Simulation summary

formula & case & functional & remark & core-level N 1s binding-energy shift (relative to N bonded to C and W in gaseous W(NtBu)2(NMe2)2) [eV] \\
\hline
hydroxylated monoclinic HfO$_2$($\bar{1}$11) surface (2.3 terminal OH/nm², 2.3 bridging OH/nm²) & N atom (in C10H24N3W; bonded to C and W, and to Hf of the surface) of the adsorbed product of the step O-H* + W(NtBu)2(NMe2)2 → O-W(NtBu)2(NMe2)* + HNMe2, surface coverage 0.76 nm⁻² & PBEsol ΔSCF on r2SCAN+rVV10 geometries & not checked against measurements; the product may have lower forms & -0.22 \\